Calculated properties

Task: estimate the DFT (PBEsol) result for Cs2GeF2BrCl3 (Fmm2, no. 42).
Answer: hole eff. mass (directional harmonic avg.) 1.181 m₀

Q: What does DFT (LDA) give for Ga2SiTe (I-42d)?
A: The hole eff. mass (directional harmonic avg.) is 0.118 m₀.

Task: estimate the DFT (r2SCAN) result for CsRb3C4O4 (Amm2) (remark: doubtful).
Answer: hole eff. mass (directional harmonic avg.) 2.904 m₀

Q: What does DFT (PBEsol) give for YAlN2 (P4/mmm, no. 123)?
A: The hole eff. mass (directional harmonic avg.) is 0.229 m₀ and the mixing enthalpy with respect to Fm-3m YN and Fm-3m AlN is 453.2 meV atom⁻¹.

Q: What does LAK give for AlSiO3 (P-31m, no. 162)?
A: The hole eff. mass (directional harmonic avg.) is 0.895 m₀.

Q: What does DFT (LDA) give for ScNbO4 (C2/m, no. 12)?
A: The hole eff. mass (directional harmonic avg.) is 4.673 m₀.

Task: estimate the mBEEF result for HgTeCl (P-1, no. 2).
Answer: hole eff. mass (directional harmonic avg.) 0.278 m₀

Q: What does r²SCAN+rVV10 give for a nanosheet of InGa2Te3 (Cm, no. 8) (1 layer thick)?
A: The hole eff. mass (directional harmonic avg.) is 0.345 m₀.

Task: estimate the DFT (r2SCAN) result for In3GaP3Sb (Amm2, no. 38).
Answer: hole eff. mass (directional harmonic avg.) 0.125 m₀

Task: estimate the hybrid DFT (HSE06) result for Al3GaTeSeS2 (Pm, no. 6).
Answer: hole eff. mass (directional harmonic avg.) 0.948 m₀

Task: estimate the vdW-DF-C09 result for PbAl2TiO6 (C2/c).
Answer: hole eff. mass (directional harmonic avg.) 1.452 m₀

Task: estimate the vdW-DF-C09 result for HfP2O6Cl2 (P-3m1, no. 164) (remark: doubtful: it relaxed to a cell whose proportions differ from the given one's by over 8%).
Answer: hole eff. mass (directional harmonic avg.) 3.073 m₀